With DFT-HSE06, we obtain for the monoclinic CsAuClF2(010) surface (C2/m) (9.8 Å film) an ionization potential of 6.98 eV. With DFT-r2SCAN, we obtain for Ni substituting for Pd (Ni_Pd) in tetragonal SrMg4Pd2 (P4_2/mnm) (1 in 8) a substitutional energy of 1.60 eV. Calculations on a two-dimensional crystal of InGeS3 with DFT-r2SCAN yield an ionization potential of 5.90 eV. With DFT-r2SCAN, we obtain for Cd substituting for Ge (Cd_Ge) in α-quartz germania (P3_121) (1 in 9) a cell spin magnetic moment of 2 Bohr magnetons and a maximum site-projected spin moment of 0.716 Bohr magnetons. With TPSS, we obtain for a neutral S vacancy (V_S) in trigonal Na2SO3 (sodium sulphite) (P-3) (36-atom cell) a theoretical widest DOS gap near the Fermi level EF of 3.147 eV and a theoretical energy separation between the highest filled and lowest empty states of 0.000 eV. Calculations on the trigonal MgLaNi2As2(11-20) surface (P-3m1) (8.2 Å film) with DFT-r2SCAN yield a mean density of states in a window of roughly ±0.2 eV centred on EF of 0.619 states/eV per atom. Calculations on tetragonal SrCaS4 (P4/nbm) with mBEEF yield a cell volume per atom of 23.2 A^3/atom. Calculations on the hexagonal V2ZnN(10-10) surface (P6_3/mmc) (12.4 Å film) with HISS (remark: doubtful: it includes the strain energy of another functional's geometry) yield a surface energy γ of 2.65 J m-2. With HISS, we obtain for a neutral Al antisite on the Zn site (Al_Zn) in hexagonal PtZn2Al (P6_3/mmc) (32-atom cell) a mean density of states in a window of roughly ±0.4 eV centred on EF of 0.172 states/eV per atom. Experimentally, undoped ZnSnAs2 (I-42d) has a band gap of 0.67 eV. Calculations on Ta substituting for Zn (Ta_Zn) in chalcopyrite zinc tin arsenide (1 in 8) with HSE12s yield a theoretical widest DOS gap near the Fermi level EF of 0.280 eV and a theoretical energy separation between the highest filled and lowest empty states of 0.000 eV. Calculations on the (100) surface of LaPtAuSi2 (P4/nmm) (12.9 Å film) with DFT-r2SCAN yield a mean nearest-neighbour distance of 2.613 Å, a separation of the film's two opposite outermost atomic planes of 11.03 Å and a closest atom–atom distance of 2.393 Å. With DFT-r2SCAN, we obtain for orthorhombic Ba3Sr5S8 (Amm2) a hole effective mass (harmonic mean over directions) of 0.521 m0 and an excess enthalpy over a mechanical mixture of P63/mmc BaS and P63/mmc SrS of 22.86 meV per atom.